Relaxed structures from a DFT study of In on Cd's site at the Te core of the 30° Shockley partial in CdTe (F-43m)

They can include metastable forms and reference structures, such as a clean host or a free molecule. Learned potentials proposed many of the starting structures, and made any amorphous part.

The defect in the dipole's cell (Cd287InTe288, charge +2, net moment 1 μB), relaxed in r2SCAN:
576
Lattice="24.8616 -22.7179 1.0841 23.4425 22.7179 -1.3517 0 0 18.5481" pbc="T T T"
Cd 33.177 11.857 -0.66
Cd 17.087 11.764 -0.554
Te 17.123 14.623 -0.55
Te 27.884 7.085 -0.455
Cd 22.491 8.005 -0.451
Cd 30.541 8.054 -0.528
Te 22.475 10.846 -0.488
Te 30.518 10.882 -0.548
Cd 25.152 11.798 -0.487
Te 25.169 14.638 -0.459
Cd 19.815 15.558 -0.469
Cd 27.844 15.602 -0.499
Cd 27.958 4.254 -0.362
Te 19.885 18.409 -0.384
Te 27.892 18.44 -0.41
Cd 22.578 19.375 -0.359
Cd 25.525 0.468 -0.151
Te 30.86 -0.509 -0.142
Cd 17.47 0.373 -0.088
Cd 33.474 0.513 -0.141
Te 20.365 -4.258 0.116
Cd 31.096 -3.348 0.1
Te 36.621 -4.204 0.199
Te 17.774 -8.05 0.349
Cd 36.599 -7.087 0.318
Cd 15.055 -3.254 0.34
Cd 12.413 -7.092 0.614
Cd 39.332 -3.381 0.609
Te 9.739 -8.04 0.743
Te 12.412 -4.282 0.707
Cd 7.12 -3.297 0.872
Te 39.598 -0.504 0.919
Te 47.614 -0.499 0.883
Cd 44.961 0.467 0.931
Te 7.259 -0.459 1.001
Cd 4.611 0.502 1.091
Te 4.873 3.332 1.324
Cd 7.575 4.27 1.347
Cd 39.953 4.373 1.328
Te 7.655 7.112 1.437
Te 39.928 7.177 1.412
Cd 10.367 7.99 1.537
Cd 37.231 0.755 1.567
Te 13.135 3.18 1.608
Te 37.251 3.51 1.639
Cd 34.534 8.12 1.631
Te 34.53 10.933 1.649
Cd 13.068 11.799 1.634
Te 15.767 7.053 1.727
Cd 15.787 4.202 1.769
Te 31.896 7.111 1.788
Cd 18.452 7.993 1.817
Te 18.446 10.844 1.771
Te 26.502 10.864 1.83
Cd 21.13 11.784 1.829
Cd 29.171 11.824 1.775
Te 21.159 14.631 1.849
Te 29.179 14.657 1.811
Te 21.269 3.302 1.929
Cd 31.932 4.29 1.869
Te 23.857 7.08 1.873
Cd 26.528 8.028 1.86
Cd 23.842 15.585 1.864
Cd 26.59 19.404 1.922
Cd 13.656 0.321 1.952
Te 29.304 3.29 1.966
Cd 23.939 4.244 1.964
Te 23.91 18.428 1.952
Te 18.888 -0.495 2.217
Te 26.86 -0.491 2.186
Te 34.861 -0.501 2.19
Cd 21.527 0.478 2.156
Cd 29.513 0.464 2.168
Cd 24.403 -18.445 2.449
Te 24.377 -4.256 2.377
Te 32.491 -4.264 2.433
Cd 19.023 -3.32 2.441
Cd 27.049 -3.324 2.366
Te 21.721 -19.421 2.519
Te 24.473 -15.609 2.532
Cd 27.156 -14.656 2.507
Te 27.177 -11.815 2.523
Cd 29.861 -10.88 2.539
Te 21.782 -8.029 2.542
Te 29.849 -8.033 2.489
Cd 24.456 -7.092 2.481
Cd 32.537 -7.125 2.544
Cd 35.182 -3.368 2.48
Cd 19.175 -14.622 2.628
Te 35.247 -11.866 2.611
Cd 21.823 -10.86 2.569
Te 16.384 -4.3 2.613
Te 19.146 -11.801 2.674
Te 37.947 -8.049 2.65
Cd 16.427 -7.118 2.671
Cd 13.771 -10.872 2.847
Cd 40.645 -7.152 2.85
Te 13.759 -8.056 2.905
Te 40.702 -4.286 2.926
Cd 43.417 -3.366 3.021
Cd 11.108 -3.286 3.045
Cd 8.405 -7.094 3.068
Te 8.44 -4.266 3.165
Te 11.193 -0.467 3.212
Te 43.604 -0.517 3.234
Cd 40.99 0.514 3.244
Cd 8.578 0.558 3.302
Te 3.335 -0.473 3.435
Cd 0.668 0.475 3.473
Te 41.188 3.318 3.63
Te 8.957 3.357 3.66
Cd 38.588 8.112 3.743
Cd 11.713 4.218 3.832
Te 11.705 7.067 3.881
Te 35.901 7.21 3.939
Cd 35.855 4.413 3.971
Cd 14.4 7.985 4.034
Te 14.41 10.847 3.967
Cd 33.174 11.855 3.976
Te 17.219 3.297 4.121
Te 19.82 7.08 4.148
Cd 30.537 8.052 4.109
Te 22.482 10.857 4.15
Te 30.514 10.88 4.089
Cd 17.097 11.777 4.086
Te 17.128 14.634 4.088
Cd 27.855 15.611 4.136
Te 33.282 3.319 4.195
Cd 19.894 4.242 4.23
Te 27.88 7.083 4.181
Cd 22.502 8.016 4.188
Cd 25.16 11.806 4.151
Te 25.18 14.647 4.179
Cd 19.822 15.563 4.169
Te 27.918 18.451 4.228
Te 25.293 3.294 4.297
Cd 27.95 4.251 4.276
Te 19.889 18.413 4.253
Cd 22.583 19.374 4.276
Te 14.94 -0.522 4.45
Te 22.845 -0.482 4.503
Te 30.865 -0.509 4.503
Cd 17.549 0.497 4.51
Cd 25.505 0.466 4.494
Cd 33.478 0.513 4.5
Cd 28.415 -18.444 4.738
Te 28.418 -4.262 4.696
Cd 23.024 -3.313 4.691
Cd 31.098 -3.347 4.738
Te 25.726 -19.407 4.759
Cd 20.432 -18.437 4.846
Te 28.497 -15.603 4.819
Cd 31.19 -14.668 4.849
Cd 25.833 -10.874 4.841
Te 25.806 -8.034 4.801
Cd 28.485 -7.105 4.801
Te 20.363 -4.263 4.768
Te 36.62 -4.207 4.834
Te 20.472 -15.608 4.938
Cd 23.151 -14.651 4.855
Te 23.154 -11.816 4.885
Te 31.216 -11.819 4.857
Cd 33.915 -10.915 4.931
Te 33.917 -8.048 4.869
Cd 20.434 -7.094 4.864
Cd 15.042 -3.305 4.917
Cd 17.801 -10.863 5
Te 17.765 -8.04 4.996
Cd 36.597 -7.09 4.952
Te 15.12 -11.791 5.158
Cd 12.418 -7.129 5.237
Cd 39.331 -3.382 5.244
Te 12.417 -4.311 5.322
Te 9.735 -8.041 5.376
Cd 7.15 -3.293 5.496
Te 47.612 -0.499 5.505
Te 39.597 -0.505 5.554
Cd 12.516 0.382 5.626
Cd 44.959 0.468 5.56
Te 7.382 -0.454 5.687
Cd 4.702 0.491 5.758
Te 4.905 3.326 5.965
Cd 7.609 4.263 5.986
Cd 39.954 4.374 5.965
Te 39.929 7.177 6.048
Te 13.032 3.192 6.149
Te 7.668 7.106 6.089
Cd 37.233 0.757 6.205
Cd 10.382 7.979 6.223
Te 37.252 3.512 6.277
Cd 34.532 8.12 6.267
Te 34.529 10.934 6.285
Cd 13.065 11.808 6.273
Cd 15.741 4.121 6.386
Te 15.739 6.997 6.361
Te 31.893 7.11 6.425
Te 18.437 10.823 6.409
Cd 29.17 11.824 6.412
Te 29.181 14.658 6.449
Cd 31.928 4.288 6.506
Te 23.855 7.074 6.512
Cd 18.418 7.966 6.453
Cd 26.526 8.025 6.498
Te 26.501 10.861 6.468
Cd 21.12 11.771 6.467
Te 21.156 14.62 6.487
Cd 23.839 15.578 6.501
Te 21.254 3.295 6.571
Te 29.3 3.288 6.602
Cd 23.929 4.237 6.604
Te 23.908 18.422 6.587
Cd 26.589 19.394 6.555
Te 26.851 -0.493 6.825
Te 34.865 -0.503 6.829
Cd 21.488 0.47 6.807
Cd 29.505 0.463 6.807
Te 18.827 -0.496 6.853
Te 24.378 -4.259 7.015
Cd 27.051 -3.326 7.005
Cd 24.406 -18.447 7.081
Cd 27.157 -14.657 7.135
Te 29.852 -8.035 7.123
Cd 24.456 -7.095 7.118
Te 32.495 -4.266 7.069
Cd 35.185 -3.371 7.118
Cd 18.994 -3.331 7.072
Te 21.723 -19.422 7.154
Te 24.475 -15.611 7.165
Te 27.179 -11.817 7.157
Cd 21.824 -10.861 7.208
Cd 29.862 -10.882 7.168
Te 21.782 -8.03 7.183
Cd 32.54 -7.126 7.175
Cd 19.174 -14.62 7.265
Te 35.25 -11.873 7.264
Te 19.145 -11.8 7.31
Te 37.946 -8.042 7.288
Cd 16.413 -7.091 7.31
Te 16.339 -4.27 7.262
Cd 13.768 -10.863 7.488
Cd 40.645 -7.148 7.487
Te 13.748 -8.044 7.556
Te 40.701 -4.283 7.563
Cd 8.408 -7.095 7.705
Cd 43.416 -3.363 7.655
Cd 11.128 -3.33 7.653
Te 8.448 -4.262 7.805
Te 43.604 -0.515 7.866
Cd 40.99 0.513 7.878
Te 3.315 -0.48 8.04
Te 11.413 -0.546 8.009
Cd 8.715 0.501 8.036
Cd 0.652 0.48 8.092
Te 8.969 3.314 8.317
Te 41.189 3.317 8.266
Cd 38.587 8.11 8.379
Cd 11.731 4.089 8.494
Te 11.721 6.974 8.542
Cd 35.853 4.413 8.608
Te 35.899 7.21 8.576
Te 14.405 10.836 8.601
Cd 33.168 11.84 8.614
Cd 14.39 7.974 8.661
Cd 30.532 8.045 8.747
Te 30.507 10.873 8.727
Cd 17.092 11.772 8.719
Te 17.125 14.629 8.723
Te 17.154 3.271 8.766
Te 33.281 3.318 8.83
Te 19.801 7.051 8.779
Te 27.875 7.077 8.82
Cd 22.484 7.996 8.823
Te 22.474 10.839 8.786
Cd 25.151 11.794 8.788
Te 25.173 14.636 8.816
Cd 19.818 15.561 8.803
Cd 27.847 15.599 8.775
Te 25.287 3.289 8.934
Cd 19.85 4.206 8.865
Cd 27.946 4.246 8.913
Te 19.885 18.411 8.888
Te 27.904 18.439 8.866
Cd 22.578 19.375 8.908
Te 14.677 -0.597 9.049
Te 22.825 -0.488 9.137
Te 30.866 -0.513 9.136
Cd 17.37 0.456 9.086
Cd 25.489 0.461 9.13
Cd 33.479 0.512 9.135
Te 28.422 -4.267 9.331
Cd 23.019 -3.32 9.324
Te 25.726 -19.405 9.393
Cd 28.415 -18.444 9.363
Te 25.81 -8.038 9.437
Cd 28.49 -7.11 9.437
Te 20.351 -4.258 9.396
Cd 31.102 -3.351 9.375
Cd 20.433 -18.438 9.481
Te 28.491 -15.604 9.451
Cd 23.154 -14.654 9.489
Cd 31.177 -14.655 9.476
Te 23.157 -11.82 9.519
Te 31.213 -11.81 9.492
Cd 25.836 -10.877 9.476
Te 33.916 -8.035 9.507
Cd 20.43 -7.091 9.501
Te 36.622 -4.205 9.474
Te 20.473 -15.61 9.572
Cd 17.799 -10.859 9.634
Cd 33.909 -10.896 9.566
Te 17.76 -8.034 9.625
Cd 36.6 -7.088 9.593
Cd 14.98 -3.347 9.606
Te 15.121 -11.792 9.793
Cd 12.393 -7.14 9.894
Cd 39.332 -3.381 9.882
Te 9.717 -8.056 10.018
Te 12.351 -4.321 10.009
Cd 7.135 -3.316 10.141
Te 47.607 -0.499 10.132
Te 39.598 -0.504 10.191
Cd 44.955 0.468 10.194
Te 7.304 -0.471 10.293
Cd 4.638 0.499 10.361
Te 4.884 3.328 10.6
Cd 7.58 4.276 10.612
Cd 39.953 4.373 10.6
Te 7.658 7.115 10.711
Te 39.928 7.177 10.684
Cd 37.233 0.756 10.841
Cd 10.369 7.995 10.823
Te 13.119 3.209 10.891
Te 37.251 3.511 10.913
Cd 34.532 8.117 10.905
Te 34.528 10.931 10.924
Cd 13.069 11.798 10.912
Te 15.763 7.062 11.003
Te 18.443 10.841 11.045
Cd 15.778 4.218 11.061
Cd 31.929 4.287 11.142
Te 23.843 7.064 11.149
Te 31.893 7.108 11.061
Cd 18.453 7.992 11.092
Cd 26.515 8.017 11.135
Te 26.495 10.854 11.106
Cd 21.128 11.78 11.102
Cd 29.164 11.818 11.051
Te 21.155 14.627 11.122
Te 29.174 14.652 11.089
Cd 23.838 15.581 11.136
Te 21.236 3.286 11.201
Te 29.3 3.287 11.237
Cd 23.915 4.226 11.238
Te 23.899 18.424 11.221
Cd 26.577 19.4 11.19
Te 18.724 -0.488 11.446
Te 26.855 -0.497 11.449
Cd 13.588 0.405 11.387
Cd 21.412 0.454 11.412
Cd 29.509 0.462 11.438
Te 34.865 -0.502 11.466
Te 24.378 -4.262 11.645
Cd 27.05 -3.33 11.638
Cd 24.406 -18.446 11.717
Te 32.495 -4.267 11.709
Cd 19 -3.315 11.705
Te 21.723 -19.422 11.79
Te 24.474 -15.611 11.802
Cd 27.157 -14.658 11.771
Te 27.179 -11.817 11.794
Cd 21.825 -10.865 11.84
Cd 29.862 -10.882 11.809
Te 21.785 -8.034 11.811
Te 29.852 -8.035 11.763
Cd 24.459 -7.097 11.751
Cd 32.54 -7.127 11.819
Cd 35.185 -3.37 11.756
Cd 19.174 -14.623 11.898
Te 35.248 -11.863 11.891
Te 19.146 -11.802 11.94
Te 37.946 -8.05 11.927
Te 16.35 -4.284 11.898
Cd 16.416 -7.115 11.953
Cd 13.77 -10.877 12.127
Cd 40.644 -7.152 12.124
Te 13.751 -8.057 12.193
Te 40.701 -4.286 12.2
Cd 8.401 -7.102 12.349
Cd 43.415 -3.365 12.292
Cd 11.099 -3.313 12.369
Te 8.429 -4.268 12.454
Te 43.604 -0.517 12.502
Cd 40.989 0.512 12.516
Cd 8.508 0.576 12.639
Te 3.296 -0.475 12.669
Te 11.157 -0.451 12.654
Cd 0.636 0.479 12.725
Te 41.188 3.316 12.902
Te 8.921 3.365 12.953
Cd 38.588 8.107 13.018
Cd 11.665 4.214 13.099
Cd 35.855 4.411 13.246
Te 11.699 7.055 13.172
Te 35.9 7.208 13.214
Te 14.406 10.834 13.247
Cd 14.398 7.972 13.319
Cd 33.172 11.85 13.252
Te 17.207 3.292 13.407
Te 19.81 7.072 13.426
Cd 30.534 8.048 13.382
Te 22.473 10.847 13.425
Te 30.512 10.876 13.363
Cd 17.092 11.77 13.362
Cd 25.151 11.796 13.426
Te 17.124 14.627 13.362
Cd 19.817 15.559 13.443
Cd 27.839 15.598 13.414
Te 33.282 3.318 13.467
Cd 19.896 4.237 13.519
Cd 27.947 4.247 13.547
Te 27.877 7.078 13.453
Cd 22.494 8.007 13.466
Te 25.165 14.636 13.453
Te 19.882 18.409 13.526
Te 27.882 18.435 13.502
Cd 22.575 19.374 13.547
Te 25.288 3.29 13.565
Te 22.82 -0.486 13.726
Cd 25.485 0.461 13.742
Te 14.909 -0.533 13.826
Te 30.866 -0.51 13.771
Cd 33.479 0.513 13.772
Cd 17.576 0.515 13.854
Te 25.719 -19.406 14.031
Cd 28.407 -18.439 14.007
Te 20.358 -4.263 14.015
Te 28.418 -4.264 13.968
Cd 23.021 -3.314 13.954
Cd 31.098 -3.348 14.01
Cd 20.431 -18.438 14.116
Te 28.491 -15.6 14.088
Cd 23.152 -14.652 14.126
Cd 31.182 -14.662 14.118
Te 31.214 -11.815 14.131
Cd 25.834 -10.876 14.112
Te 25.808 -8.036 14.073
Te 33.916 -8.047 14.146
Cd 20.436 -7.096 14.129
Cd 28.486 -7.107 14.074
Te 36.622 -4.207 14.111
Te 20.472 -15.609 14.208
Te 23.155 -11.818 14.156
Cd 33.912 -10.912 14.21
Cd 36.598 -7.091 14.229
Cd 15.035 -3.374 14.248
Cd 17.804 -10.873 14.268
Te 17.77 -8.049 14.258
Te 15.122 -11.795 14.434
Cd 12.41 -7.141 14.53
Cd 39.333 -3.382 14.52
Te 12.397 -4.312 14.644
Te 9.727 -8.045 14.658
Cd 7.109 -3.314 14.781
Te 39.601 -0.505 14.831
Te 47.602 -0.499 14.772
Cd 44.951 0.467 14.832
Te 7.224 -0.473 14.924
Cd 4.581 0.51 15.015
In 12.521 0.337 15.094
Te 4.875 3.335 15.243
Cd 39.955 4.371 15.238
Cd 7.577 4.282 15.288
Te 39.931 7.174 15.322
Te 13.011 3.165 15.432
Te 7.652 7.12 15.363
Cd 37.235 0.754 15.48
Cd 10.369 7.976 15.512
Cd 34.533 8.12 15.541
Te 37.252 3.51 15.551
Te 15.722 6.958 15.646
Te 34.53 10.933 15.56
Cd 13.063 11.804 15.551
Cd 15.8 4.081 15.728
Te 31.894 7.111 15.697
Cd 18.403 7.948 15.736
Te 18.426 10.807 15.684
Te 26.5 10.86 15.742
Cd 21.11 11.761 15.741
Cd 29.169 11.819 15.688
Te 29.172 14.652 15.724
Te 21.272 3.298 15.846
Cd 31.929 4.289 15.778
Te 23.859 7.078 15.786
Cd 26.53 8.025 15.773
Te 21.146 14.612 15.76
Cd 23.827 15.573 15.776
Cd 26.569 19.392 15.833
Te 29.301 3.289 15.872
Cd 23.942 4.243 15.879
Te 23.89 18.417 15.861
Te 18.894 -0.491 16.134
Te 26.848 -0.491 16.075
Te 34.865 -0.502 16.102
Cd 21.539 0.472 16.064
Cd 29.503 0.463 16.07
Te 24.375 -4.256 16.279
Te 32.492 -4.263 16.344
Cd 19.016 -3.326 16.333
Cd 27.047 -3.324 16.274
Te 21.717 -19.422 16.427
Cd 24.399 -18.444 16.353
Te 24.471 -15.609 16.439
Cd 27.153 -14.654 16.408
Te 27.176 -11.814 16.431
Cd 29.859 -10.879 16.444
Te 21.782 -8.029 16.449
Te 29.85 -8.032 16.399
Cd 24.456 -7.093 16.388
Cd 32.537 -7.122 16.45
Cd 35.184 -3.369 16.392
Cd 19.177 -14.625 16.537
Te 35.247 -11.876 16.541
Cd 21.825 -10.861 16.479
Te 16.38 -4.298 16.548
Te 19.148 -11.805 16.58
Te 37.945 -8.046 16.564
Cd 16.429 -7.115 16.583
Cd 13.77 -10.866 16.764
Te 13.759 -8.048 16.833
Cd 40.644 -7.15 16.762
Te 40.702 -4.285 16.838
Cd 43.417 -3.364 16.932
Cd 8.397 -7.1 16.99
Cd 11.08 -3.297 16.961
Te 8.418 -4.272 17.083
Te 43.61 -0.516 17.147
Cd 8.608 0.463 17.211
Cd 40.995 0.512 17.157
Te 3.272 -0.482 17.325
Te 11.234 -0.509 17.384
Cd 0.618 0.481 17.373
Te 41.189 3.317 17.542
Te 8.924 3.29 17.589
Cd 38.588 8.106 17.652
Cd 11.681 4.04 17.832
Te 11.714 6.939 17.809
Te 35.9 7.208 17.85
Cd 35.853 4.411 17.882
Cd 14.379 7.957 17.946
Te 14.401 10.821 17.874
Te 17.212 3.225 18.067
Te 33.28 3.319 18.104
Cd 19.872 4.217 18.143
Te 19.811 7.06 18.054
Te 14.885 -0.565 18.194
Te 25.303 3.296 18.207
Te 22.87 -0.483 18.399
Cd 28.396 -18.435 18.645
Te 28.415 -4.262 18.604
Cd 23.027 -3.315 18.597
Te 25.71 -19.405 18.668
Te 28.482 -15.596 18.727
Te 25.805 -8.033 18.711
Cd 28.485 -7.106 18.712
Cd 20.433 -18.437 18.757
Te 20.473 -15.609 18.849
Cd 23.154 -14.651 18.766
Cd 31.168 -14.651 18.76
Te 23.155 -11.817 18.795
Te 31.21 -11.806 18.768
Cd 25.834 -10.873 18.752
Cd 33.905 -10.892 18.84
Te 33.914 -8.032 18.78
Cd 20.437 -7.087 18.771
Cd 17.806 -10.872 18.907
Te 15.124 -11.797 19.066
